First-principles data

| Compound | Space group | Functional | Remark | Excess enthalpy over a mechanical mixture of R3m GeBi2Se4 and R3m GeSb2Se4 [meV per atom] |
|---|---|---|---|---|
| Ge2BiSb3Se8 | Pm | HSE | doubtful: it includes the strain energy of another functional's geometry | -1.187 |